DFT results

Calculations on Pb₃GeTeSSe₂ [C2/m, #12] with WC yield a theoretical band gap of 0.40 eV.

With rev-vdW-DF2, we obtain for CrCl₆ [P3̄1m, #162] a volume of 21.4 Å³/atom.

Calculations on LiCa₂AgCl₆ [R3, #146] (P = 0.5 GPa) with r²SCAN yield a median energy of the optical transitions of 9.758 eV.

With HSE, we obtain for AlAsO₄ [P1, #1] an energy relative to the C2221 order of 177.9 meV/atom.

Calculations on Ta₅Cr₄ [I4/mmm, #139] with r²SCAN yield a density of 13.60 g/cm³, a mean distance to the nearest neighbour of 2.624 Å, a lattice constant a of 9.373 Å, a lattice constant c of 3.094 Å and a mean distance from the Cr site to its 8 nearest neighbours of 2.647 Å.

With HSE12s, we obtain for Ti₅Ta [P6̄2m, #189] an elastic constant C33 of 277.2 GPa, an elastic constant C44 of 50.02 GPa, a Poisson's ratio (Hill average) of 0.347, a longitudinal speed of sound in a polycrystal of 5.578 km/s, a transverse speed of sound in a polycrystal of 2.703 km/s and an elastic Debye temperature of 348.9 K.

With mBEEF, we obtain for CAl₄Br₆O [R3m, #160] (remark: doubtful: it includes the strain energy of another functional's geometry) a formation energy of -0.83 eV/atom.

Calculations on Ta₂CN [P4/mmm, #123] with r²SCAN yield a theoretical band gap of 0.00 eV.

With SevenNet-l3i5 (machine-learned potential), we obtain for Cs2PbF6 [Fm-3m] a formation energy of -2.47 eV/atom.

With MACE-MPA-0 (machine-learned potential), we obtain for Y₂PtZnO₆ [R3̄, #148] a shear modulus (Hill average) of 40.14 GPa, a Young's modulus (Hill average) of 107.6 GPa, an elastic constant C11 of 230.3 GPa, an elastic constant C12 of 136.7 GPa, an elastic constant C13 of 72.22 GPa and an elastic constant C33 of 108.7 GPa.

Calculations on C2H3N [P21/c] (at 1.5 GPa) with HSE06+D3(BJ) yield an electron effective mass of 1.73 m_e.

With GFN1-xTB (tight binding), we obtain for hcp Cu [P6₃/mmc, #194] ((0001)-plane biaxial strain: +3%) (remark: without LO-TO splitting) a highest zone-center phonon of 154 cm-1.

Calculations on Cu2Ag [C2/m] with EAM (force field) yield an elastic Debye temperature of 268.9 K.

Calculations on Rb2Ge2Se5 [P21/c] (on the lattice of K2Ge2Se5) with vdW-DF-C09 (remark: doubtful) yield a hole mass (harmonic mean over directions) of 2.469 m_e.

Calculations on Y2Ag2Cd3 [C2/m] (on the lattice of Y2Ag2Al3) with r²SCAN yield a density of states within about 0.2 eV of the Fermi level of 0.652 states/eV per atom.

Calculations on Zr₂IrCo₃Si₄ [P4̄m2, #115] with PET-OMat-S (machine-learned potential) yield a formation energy of -0.83 eV/atom.